Simulation summary

| formula | system | theory | remark | result |
|---|---|---|---|---|
| Y/W co-substituted Pca2₁ HfO<sub>2</sub> (Y on 12.5% of cation sites, W on 6.25% of cation sites) | fully relaxed, one Hf<sub>26</sub>Y<sub>4</sub>W<sub>2</sub>O<sub>64</sub> special quasirandom structure (SQS), single-domain, x_1 along the long axis and x_3 along P, with P referenced to fluorite | DFT-LDA | not checked against measurements | piezoelectric constant e<sub>33</sub> -1.67 C m⁻²; piezoelectric constant e<sub>31</sub> -1.61 C m⁻²; piezoelectric constant e<sub>32</sub> -1.49 C m⁻²; piezoelectric constant e<sub>15</sub> -0.19 C m⁻²; piezoelectric constant e<sub>24</sub> 0.69 C m⁻² |
| reaction (EtCp)* → cyclo[C(CHCH3)CHCHCHCH]* + H* on Al-terminated NiAl(100) | - | RPBE//rev-vdW-DF2 | not checked against measurements | reaction energy with each species adsorbed separately -0.16 eV |
| amorphous InGaZnO4 with 6.9 OH per nm² | C atom (bonded to 3 H and N; C-N 1.46 Å; one of 2 alike) of intact adsorbed Hf(NEtMe)4, coverage 0.43 per nm² | HSE06 ΔSCF on r2SCAN+rVV10 geometries | its lab check passed, but had no case like this; one small patch, and a learned potential made the glass; the surface is metastable, as it has a lower form; at best metastable, as a reacted form is lower | C 1s binding energy (referenced to the vacuum level of the adsorbate-free surface, calibrated to one measured line) 289.89 eV |
| 4H-silicon carbide | pair made of Sc at the Si position and O at the C position (Sc<sub>Si</sub>–O<sub>C</sub>), 4H phase, q = -1, C and Si lattice sites with 4 C–Si distances of 1.88–1.90 Å and 4 Si–C distances of 1.88–1.89 Å, respectively | r2SCAN meta-GGA | such values missed their lab check | initial-state ΔBE(C 1s) vs. defect-free crystal (single atom at r = 2.5 Å from defect center) -1.12 eV; mean initial-state C 1s binding energy shift of 2 atoms at 2.9 Å from the defect centre, relative to the pristine crystal -1.26 eV; mean initial-state C 1s binding energy shift of 2 atoms at 3.0 Å from the defect centre, relative to the pristine crystal -0.41 eV; initial-state ΔBE(C 1s) vs. defect-free crystal (single atom at r = 3.4 Å from defect center) -0.50 eV; mean initial-state C 1s binding energy shift of 2 atoms at 3.6 Å from the defect centre, relative to the pristine crystal -0.21 eV |